First-principles data

At the LAK level, LiIrIn2 in Fm-3m (crystal structure from r2SCAN) shows a resistivity–mean free path product, constant-λ approximation of 9.78 ×10⁻¹⁶ Ω m².